DFT-r2SCAN gives tetragonal ScPd9Bi2 [No. 123] a Bi NQCC (absolute value) of 81.3 MHz and a highest ν_NQR(Bi) of 13.6 MHz. DFT-r2SCAN gives rhombohedral NaSr3PtO6 [No. 167] a Sr NQCC (absolute value) of 42.2 MHz, a highest ν_NQR(Sr) of 6.97 MHz, a V_zz(O) of 11.2 ×10²¹ V/m², a η of the EFG at O of 0.15, an O NQCC (absolute value) of 6.92 MHz and a highest ν_NQR(O) of 2.07 MHz. DFT-r2SCAN gives KCl2F8 [I422] a Cl NQCC (absolute value) of 117 MHz, a highest ν_NQR(Cl) of 58.7 MHz, a V_zz(F) of 22.1 ×10²¹ V/m² and a η of the EFG at F of 0.17. r2SCAN+U predicts that orthorhombic nickel sulphate [No. 63] has a S NQCC (absolute value) of 1.80 MHz and a highest ν_NQR(S) of 0.999 MHz. r2SCAN+rVV10 predicts that orthorhombic Cs2BiSb2 [No. 69] has a Sb NQCC (absolute value) of 388 MHz and a highest ν_NQR(Sb) of 112 MHz. r2SCAN+U+rVV10 gives monoclinic RbCoIrCl6 [No. 5] a Co NQCC (absolute value) of 88.3 MHz and a highest ν_NQR(Co) of 18.9 MHz. DFT-r2SCAN gives rhombohedral SrMg2Zn2Si2 [No. 166] a Mg NQCC (absolute value) of 0.940 MHz, a highest ν_NQR(Mg) of 0.282 MHz, a V_zz(Zn) of 3.83 ×10²¹ V/m², a η of the EFG at Zn of 0.00, a Zn NQCC (absolute value) of 11.3 MHz and a highest ν_NQR(Zn) of 3.39 MHz. DFT-r2SCAN gives hexagonal Zr3Ti2Sn3 [No. 193] a Ti NQCC (absolute value) of 15.4 MHz, a highest ν_NQR(Ti) of 3.29 MHz, a V_zz(Sn) of 11.6 ×10²¹ V/m² and a η of the EFG at Sn of 0.25. DFT-r2SCAN predicts that monoclinic Li2B2Se5 [No. 15] has a B NQCC (absolute value) of 0.215 MHz and a highest ν_NQR(B) of 0.116 MHz. DFT-r2SCAN predicts that tetragonal Ca2Au3Zn4Ge [No. 115] has a Ge NQCC (absolute value) of 44.2 MHz and a highest ν_NQR(Ge) of 7.37 MHz. r2SCAN+rVV10 gives triclinic GeHTe [No. 2] a H NQCC (absolute value) of 0.219 MHz, a highest ν_NQR(H) of 0.165 MHz, a V_zz(Te) of -6.48 ×10²¹ V/m² and a η of the EFG at Te of 0.97. r2SCAN+U gives CaNiCoF6 [P42nm] a Ni NQCC (absolute value) of 4.20 MHz, a highest ν_NQR(Ni) of 2.12 MHz, a V_zz(Co) of -9.63 ×10²¹ V/m², a η of the EFG at Co of 0.17, a Co NQCC (absolute value) of 97.8 MHz and a highest ν_NQR(Co) of 20.9 MHz.